DFT results

Within r2SCAN, Bi on the Si site (site 4 of 5) in C7Si5 (Pmm2, orthorhombic) (1 in 20) is found to have a substitutional energy of 7.2 eV. Cl on the Se site in SeSn3Te2 (P-3m1, trigonal) (1 in 4) was studied in MS-PBEl (remark: doubtful), where its substitutional energy equals 0.3 eV. Cd on the Al site (site 3 of 3) in Al3HfNi4 (P4/mmm, tetragonal) (1 in 12) was studied in r2SCAN, where its substitutional energy equals 1.5 eV. Zn on the vanadium site in tetragonal IrV (1 in 16) was studied in r²SCAN+SOC (remark: doubtful: it includes the strain energy of another functional's geometry), where its substitutional energy equals 0.7 eV. Hf on the vanadium site in MoSiV2 (P4_2/mmc, tetragonal) (1 in 16) was studied in SOGGA (remark: doubtful: it includes the strain energy of another functional's geometry), where its substitutional energy equals 1.0 eV. Within BLYP, Ir on the Pt site (next to 8 Cu and 4 Mo) in Cu3Mo3Pt2 (P-4m2, tetragonal) (1 in 8) (remark: doubtful: it includes the strain energy of another functional's geometry) is found to have a substitutional energy of 0.3 eV. Within PBEsol, Br on the Te site in CdCu2S2SiTe2 (C2, monoclinic) (1 in 8) is found to have a substitutional energy of 0.5 eV. C on the B site in BIr (P-6m2, hexagonal) (1 in 18) was studied in HSE06, where its substitutional energy equals 3.0 eV. Ag on the In site in InMg2Pd9 (P4/mmm, tetragonal) (1 in 4) was studied in HSE06, where its substitutional energy equals 2.0 eV. Bi substituting for Ge (site 1 of 3) in Ba2MgAu3Ge4 (P-4m2) (1 in 16) was studied in PET-MAD-S 1.6 (machine-learned potential), where its substitutional energy equals 0.2 eV. In on the Ga site (site 1 of 3) in AuGa4Pd3Sr2 (P-4m2, tetragonal) (1 in 16) was studied in r²SCAN+rVV10, where its substitutional energy equals 0.2 eV. As on the Si site (site 1 of 7) in Si13Sn (Imm2, orthorhombic) (1 in 26) was studied in r²SCAN+SOC (remark: doubtful: it includes the strain energy of another functional's geometry), where its substitutional energy equals 0.5 eV. Within r²SCAN+D3(BJ), Pb on the Sn site (site 2 of 3) in S6Se2Sn3V (P2/m, monoclinic) (1 in 6) is found to have a substitutional energy of 1.0 eV. Cd on the vanadium site in CV2 (P-3m1, trigonal) (1 in 18) was studied in r2SCAN, where its substitutional energy equals 3.7 eV. Al on the Co site in CaCoGa4 (P2_1/m, monoclinic) (1 in 4) was studied in r²SCAN+rVV10, where its substitutional energy equals 0.4 eV. Within rev-vdW-DF2, Hf on the Ta site (site 1 of 2) in ordered Ta2W2.5Mo0.5 (P4/mmm, tetragonal) (1 in 16) (remark: doubtful: it includes the strain energy of another functional's geometry) is found to have a substitutional energy of 0.6 eV.